Q: What does HSE06 on r2SCAN geometries give for an O atom (bonded to 4 In at 2.13 to 2.30 Å) in amorphous In2O3 (defect-free, quenched sample 6) (remark: such values missed their lab check; a learned potential made the glass)?
A: The C_Q (e²qQ/h) of ¹⁷O is 2.91 MHz.

Task: estimate the ωB97M-V/C-PCM//B3LYP-D4 result for the aqueous cleavage of the Si-O bond of Si(NH2)(OH)2-OSiH3 (a cluster model of silicon oxynitride) by HO2⁻ (keeping its O-O bond) (1 M etchant, 3 more waters treated explicitly, associative channel) (remark: this method missed its lab check).
Answer: ΔG(separated reactants → adduct IM3) at 25 °C 0.8 kJ mol⁻¹, ΔG‡ of TS4 (Si–O bond scission) measured from the separated reactants at 25 °C 35.8 kJ mol⁻¹ and Gibbs free energy of the product complex relative to the separated reactants at 25 °C -25.8 kJ mol⁻¹